1. an O vacancy with 2 Al in place of 2 Hf beside it near the interface of amorphous HfO2 on amorphous In2O3, 0.0 Å into the amorphous HfO2 from interface 1: DFT-r2SCAN (remark: one site in one model; a metastable level in HSE06; the defect moves or rebonds away from this site; a nearby site is lower; a lower state of another sort isn't counted; the same calculation in HSE06 missed its lab check) ε(+1/0) − E_VBM, a-In2O3 0.66 eV